First-principles data

When gaseous Pt(MeCp)Me2⁻ (singlet, anion of: dimethyl(methylcyclopentadienyl)platinum) is calculated with ωB97X-D3(BJ), the zero-point energy is 4.956 eV.
When gaseous Co(PF3)3 (name: tris(trifluorophosphine)cobalt) is calculated with ωB97X-D3(BJ), the zero-point energy is 0.866 eV.
We ran ωB97X-D3(BJ) on gaseous Mo(CO)2(NH3)⁺ (quartet, cation of: amminedicarbonylmolybdenum) (remark: a ground state's spin is unsure) and found that its zero-point energy is 1.493 eV.
We ran ωB97X-D3(BJ) on gaseous Ti(OtBu)2⁺ (doublet, cation of: bis(tert-butoxo)titanium) and found that its zero-point energy is 6.886 eV.
We ran ωB97X-D3(BJ) on gaseous MgMeCl⁺ (doublet, cation of: chloro(methyl)magnesium) and found that its zero-point energy is 0.917 eV, its lowest harmonic wavenumber is 38 cm-1 and its highest harmonic wavenumber is 3226 cm-1.
When gaseous MoCl(OMe)⁻ (sextet, anion of: chloro(methoxo)molybdenum) is calculated with ωB97X-D3(BJ), the zero-point energy is 1.103 eV, the lowest harmonic wavenumber is 49 cm-1 and the highest harmonic wavenumber is 2926 cm-1.
When gaseous Rh(acac)(CO)⁺ (doublet, cation of: (acetylacetonato)(carbonyl)rhodium) is calculated with ωB97X-D3(BJ), the zero-point energy is 3.334 eV.
We ran ωB97X-D3(BJ) on gaseous MoCl3Br2 (name: dibromotrichloromolybdenum) and found that its zero-point energy is 0.169 eV, its lowest harmonic wavenumber is 20 cm-1 and its highest harmonic wavenumber is 472 cm-1.
We ran ωB97X-D3(BJ) on gaseous GaHFCl⁺ (doublet, cation of: chlorofluorohydridogallium) and found that its zero-point energy is 0.266 eV.
We ran ωB97X-D3(BJ) on gaseous GeMe2(vinyl) (name: dimethyl(vinyl)germanium) and found that its zero-point energy is 3.140 eV.
When gaseous AuS⁻ (singlet, anion of: gold monosulfide) is calculated with ωB97X-D3(BJ), the zero-point energy is 0.025 eV and the harmonic wavenumber is 396 cm-1.
We ran ωB97X-D3(BJ) on gaseous ZrCl3(OSiMe3)⁻ (doublet, anion of: trichloro(trimethylsiloxo)zirconium) and found that its zero-point energy is 3.226 eV.